Compound; Symmetry; System; Functional; Remark; Result
non-crystalline Si4O5N2; -; reaction Si-N + HCl → Si-Cl + H-N of one molecule with one Si-N bond, reactant complex, 1.73 Å bond chosen as representative, attacked site SiO_2N_2, leaving N bound to 3 Si at 123° and 125° to the reacting bond; r2SCAN+rVV10; a learned potential made the glass; "distance from the attacked Si to the leaving N 1.75 Å; distance from the attacked Si to the molecule's Cl 2.97 Å; distance from the molecule's Cl to the transferred H 1.30 Å; distance from the leaving N to the transferred H 2.88 Å"
PdSi; Pnma; free-standing (010) slab, 1.21 nm thick,, number of atomic layers: 7, T: 300 K, transport axis: [100]; RPBE on rescaled r2SCAN geometries; not checked against measurements; "ballistic conductance per width 8.05 G₀/nm; ballistic conductance per cross-sectional area 0.511 ×10¹⁵ S/m²; ratio to the bulk's ballistic conductance per area 0.879; ratio to the bulk's conductivity (at the same constant relaxation time) 0.552"
planar-constrained hexagonal h-Zn0.67Mg0.33O doped with In on 4.17% of cation sites and charge-balanced by 2.08% cation vacancies; -; cell and ions relaxed to zero stress, single Zn29Mg16In2O48 SQS cell; PBEsol; not checked against measurements; energy relative to the wurtzite phase 29.3 meV per formula unit
reaction HCOOH* → HCO* + OH* on Ir(211) precovered with 1.6 (MeCp) per nm²; -; A = 1.82 nm²; r2SCAN+rVV10//rev-vdW-DF2; "the same calculation in rev-vdW-DF2 missed its lab check on clean surfaces' barriers; the clean surface's cell may differ in width"; energy of the transition state less that on the clean surface, both relative to the gas -0.01 eV